Within r2SCAN meta-GGA, an O atom (bonded to 1 In, 1 Ga and 1 Zn; 3.90 Å from the defect) at interstitial H (charge +1; as a hydroxyl; nearest metals Ga at 2.4 Å, Zn at 2.5 Å, In at 2.9 Å, Zn at 2.9 Å and Zn at 3.0 Å) in low-density amorphous InGaZnO4 (5.24 g/cm³) (remark: not checked against measurements; a learned potential made the glass; includes a lasting rearrangement of the glass; without the cell's charged background, about 0.2 eV higher per unit of positive charge; with the core hole its sign may differ) is found to have an initial-state O 1s binding energy relative to the average for oxygen in the defect-free film of -0.36 eV and an initial-state ΔBE(O 1s) vs. the same atom without the defect of 0.34 eV.